Calculated properties

According to GGA-PBEsol, CuAu-I ordered GaInAs2 in P-4m2 (-1% biaxial strain in the (001) plane) has a lattice constant a of 4.107 Å, a cell length c of 5.962 Å, a density of 5.522 g/cm^3, an average nearest-neighbor distance of 2.504 Å, a minimum first-shell coordination distance d_min of As of 2.470 Å and a maximum first-shell bond length around arsenic of 2.608 Å.
At the PBE+D3(BJ) level, Mo1 S8 Ta1 V2 in No. 187 (+0.75% biaxial strain in the (0001) plane) shows a lattice constant a of 3.214 Å, a cell length c of 23.61 Å, a density of 4.996 g/cm^3, an average nearest-neighbor distance of 2.399 Å, a minimum first-shell coordination distance d_min of S of 2.367 Å and a maximum first-shell bond length around sulfur of 2.450 Å.
According to GGA-PBEsol, Pb1 Se1 Sn1 Te1 in No. 123 (-1.5% uniaxial strain along [001]) has a lattice constant a of 4.387 Å, a cell length c of 6.138 Å, a density of 7.486 g/cm^3, an average nearest-neighbor distance of 3.069 Å, a minimum first-shell coordination distance d_min of Pb of 3.069 Å and a maximum first-shell bond length around lead of 3.102 Å.
At the GGA-PBEsol level, Na6 O8 Si1 W1 in No. 3 shows a lattice constant a of 5.274 Å, a cell parameter along the b axis of 6.627 Å, a cell length c of 5.619 Å, a density of 4.232 g/cm^3, an average nearest-neighbor distance of 1.952 Å and a cell angle beta (conventional cell) of 107.3 °.